Computed values

Formula & Symmetry & Functional & Calculated lowest direct bandgap [eV] \\
\hline
HgLi₂SiS₂Se₂ & No. 5 & r2SCAN & 2.004 \\